1. amorphous InGaZnO4 of low density (5.24 g/cm³), Ga atom (bonded to 4 O at 1.81 to 1.87 Å) (the higher in coupling of 2 such), defect-free, quenched sample 5: r2SCAN (remark: such values missed their lab check; a learned potential made the glass) ⁷¹Ga QCC (C_Q) 14.7 MHz, EFG tensor asymmetry 0.48